compound & symmetry & case & functional & remark & isotropic ¹⁷⁷Hf hyperfine coupling a [MHz] & axial ¹⁷⁷Hf hyperfine coupling b (A∥ = a + 2b) [MHz] \\
\hline
monoclinic HfO2 & P21/c & interstitial H next to interstitial O, charge 0, spin 1/2, about C1 symmetry, nucleus: Hf with 8 O at 2.09 to 2.38 Å, 2.19 Å from the atom with the most spin & r²SCAN on HSE06 geometries & this charge is never the stable one; the isotropic part lacks core polarization & -14.3 & -0.59 \\